DFT results

## 2H ε-GaSe, free-standing 2D crystal, 4-layer
PBE+D3(BJ) results
mean distance to the nearest neighbour: 2.461 Å
height between the outermost atoms: 28.62 Å
mean spacing of the layers: 7.936 Å

## (10-10) wurtzite ZnTe surface (space group P63mc, No. 186), film 14.8 angstroms in thickness
DFT (PBEsol) results
mean distance to the nearest neighbour: 2.587 Å
distance between the film's outermost nuclei: 12.79 Å
shortest distance between two atoms: 2.511 Å

## (010) ZnCaF4 surface (space group Cmmm, No. 65), film 10.6 angstroms in thickness
DFT (PBEsol) results
mean distance to the nearest neighbour: 2.070 Å
distance between the film's outermost nuclei: 9.566 Å
shortest distance between two atoms: 1.957 Å

## L12 Ni3Fe (space group Pm-3m), (111) surface, 6.1 Å film
DFT (PBE) results
mean distance to the nearest neighbour: 2.472 Å
distance between the film's outermost nuclei: 4.038 Å
shortest distance between two atoms: 2.466 Å

## (110) rock-salt InN surface, film 9.8 angstroms in thickness
DFT (PBEsol) results
mean distance to the nearest neighbour: 2.246 Å
distance between the film's outermost nuclei: 8.145 Å
shortest distance between two atoms: 2.191 Å

## Ti4CN3 (space group R-3m), (11-20) surface, 6.0 Å film
DFT (r2SCAN) results
mean distance to the nearest neighbour: 2.007 Å
distance between the film's outermost nuclei: 4.594 Å
shortest distance between two atoms: 1.980 Å

## (100) ZrGa2-type Al2Ti surface, film 9.8 angstroms in thickness
DFT (PBEsol) results
mean distance to the nearest neighbour: 2.726 Å
distance between the film's outermost nuclei: 8.010 Å
shortest distance between two atoms: 2.703 Å

## (010) Sb2Te3 surface (space group Immm, No. 71), film 12.5 angstroms in thickness
DFT (PBEsol) results
mean distance to the nearest neighbour: 2.961 Å
distance between the film's outermost nuclei: 9.919 Å
shortest distance between two atoms: 2.912 Å

## CrRu2Si (space group Fm-3m), (110) surface, 8.3 Å film
DFT (PBEsol) results
remark: not the ground state
mean distance to the nearest neighbour: 2.475 Å
distance between the film's outermost nuclei: 6.286 Å
shortest distance between two atoms: 2.404 Å

## BiSb3SeSTe4, free-standing 2D crystal
DFT (PBEsol) results
mean distance to the nearest neighbour: 2.938 Å
height between the outermost atoms: 7.025 Å
lattice constant a: 4.158 Å
lattice constant b: 7.220 Å
mean distance from Se to its 6 nearest neighbours: 2.981 Å
mean distance from S to its 6 nearest neighbours: 2.941 Å

## (111) fcc Ag surface, film 4.7 angstroms in thickness
DFT (PBEsol) results
mean distance to the nearest neighbour: 2.836 Å
distance between the film's outermost nuclei: 2.304 Å
shortest distance between two atoms: 2.836 Å

## MoReS4 (space group C2/m), sheet, 2 layers
PBE+D3(BJ) results
mean distance to the nearest neighbour: 2.388 Å
height between the outermost atoms: 9.317 Å
mean spacing of the layers: 6.031 Å

## (010) PtZrSi surface (space group Pnma, No. 62), film 7.8 angstroms in thickness
DFT (PBE) results
mean distance to the nearest neighbour: 2.537 Å
distance between the film's outermost nuclei: 6.236 Å
shortest distance between two atoms: 2.379 Å

## (100) Ni2YB2C surface (space group I4/mmm, No. 139), film 7.0 angstroms in thickness
DFT (PBEsol) results
mean distance to the nearest neighbour: 1.823 Å
distance between the film's outermost nuclei: 5.442 Å
shortest distance between two atoms: 1.458 Å

## CoPdGeSi (space group P21), (100) surface, 9.4 Å film
DFT (PBEsol) results
mean distance to the nearest neighbour: 2.378 Å
distance between the film's outermost nuclei: 7.856 Å
shortest distance between two atoms: 2.298 Å

## Li2AgAl (space group F-43m), (110) surface, 6.6 Å film
DFT (PBEsol) results
mean distance to the nearest neighbour: 2.616 Å
distance between the film's outermost nuclei: 4.870 Å
shortest distance between two atoms: 2.539 Å

## AlScN2, (11-20) surface slab, approximately 8 Å thick, {110} in cubic notation, with boron replacing the outermost aluminum
DFT (PBEsol) results
mean distance to the nearest neighbour: 1.867 Å
height between the outermost atoms: 6.096 Å
distance from a replaced site to the nearest atom of the rest of the film: 1.537 Å

## (11-20) Ge3C surface (space group P-6m2, No. 187), film 3.6 angstroms in thickness
DFT (PBEsol) results
mean distance to the nearest neighbour: 2.055 Å
distance between the film's outermost nuclei: 3.218 Å
shortest distance between two atoms: 1.390 Å

## (010) orthorhombic ZnGeN2 surface (space group Pna21, No. 33), film 9.7 angstroms in thickness
DFT (PBE) results
mean distance to the nearest neighbour: 1.881 Å
distance between the film's outermost nuclei: 8.486 Å
shortest distance between two atoms: 1.773 Å

## AuAg, (101) surface slab, approximately 10 Å thick, {111} in cubic notation, with copper replacing the outermost silver
DFT (PBE) results
mean distance to the nearest neighbour: 2.723 Å
height between the outermost atoms: 7.028 Å
distance from a replaced site to the nearest atom of the rest of the film: 2.678 Å

## (110) Li2ClBr surface (space group P4/mmm, No. 123), film 10.7 angstroms in thickness
DFT (PBE) results
mean distance to the nearest neighbour: 2.548 Å
distance between the film's outermost nuclei: 8.442 Å
shortest distance between two atoms: 2.420 Å

## (10-10) LuF3 surface (space group P-3m1, No. 164), film 16.5 angstroms in thickness
DFT (PBEsol) results
mean distance to the nearest neighbour: 2.152 Å
distance between the film's outermost nuclei: 15.36 Å
shortest distance between two atoms: 2.095 Å

## (11-20) Al2InSb3 surface (space group P3m1, No. 156), film 8.8 angstroms in thickness
DFT (LDA) results
mean distance to the nearest neighbour: 2.655 Å
distance between the film's outermost nuclei: 7.530 Å
shortest distance between two atoms: 2.621 Å

## (10-10) PtCrTe4 surface (space group P-3m1, No. 164), film 3.4 angstroms in thickness
DFT (PBEsol) results
mean distance to the nearest neighbour: 2.625 Å
distance between the film's outermost nuclei: 1.876 Å
shortest distance between two atoms: 2.599 Å

## Pt3Sc2Si2, (010) surface slab, ~9 Å thick, outermost Sc replaced by Hf
DFT (PBEsol) results
mean distance to the nearest neighbour: 2.544 Å
height between the outermost atoms: 7.356 Å
distance from a replaced site to the nearest atom of the rest of the film: 2.746 Å

## TiFeSb, (110) film, about 8 Å thick, with Zn for the outermost Ti
DFT (PBEsol) results
mean distance to the nearest neighbour: 2.398 Å
height between the outermost atoms: 6.338 Å
distance from a replaced site to the nearest atom of the rest of the film: 2.398 Å

## (11-20) wurtzite InSb surface, film 7.0 angstroms in thickness
DFT (PBE) results
mean distance to the nearest neighbour: 2.858 Å
distance between the film's outermost nuclei: 5.196 Å
shortest distance between two atoms: 2.840 Å

## SnCa2Ge, (010) surface slab, slab thickness of about 9 Å, indexed in the ordered cell, Ca atoms nearest the surface replaced with Sr
DFT (PBEsol) results
mean distance to the nearest neighbour: 2.885 Å
height between the outermost atoms: 7.807 Å
distance from a replaced site to the nearest atom of the rest of the film: 3.046 Å

## (100) TiZrSi2 surface (space group P21/m, No. 11), film 15.4 angstroms in thickness
DFT (PBEsol) results
mean distance to the nearest neighbour: 2.542 Å
distance between the film's outermost nuclei: 13.91 Å
shortest distance between two atoms: 2.426 Å

## GeSnO4 (space group P21/c), (001) surface, 7.7 Å film
DFT (PBE) results
mean distance to the nearest neighbour: 1.866 Å
distance between the film's outermost nuclei: 7.118 Å
shortest distance between two atoms: 1.766 Å

## (11-20) AlGa2InSb4 surface (space group P3m1, No. 156), film 4.4 angstroms in thickness
DFT (PBEsol) results
mean distance to the nearest neighbour: 2.632 Å
distance between the film's outermost nuclei: 3.109 Å
shortest distance between two atoms: 2.598 Å

## Nb2Se3 (space group P21/m), (010) surface, 3.4 Å film
DFT (PBE) results
mean distance to the nearest neighbour: 2.523 Å
distance between the film's outermost nuclei: 3.227 Å
shortest distance between two atoms: 2.488 Å